Sr3FeGaO6 in Cmmm by r²SCAN+U -> modulus of rigidity (G) 62 GPa, E 159 GPa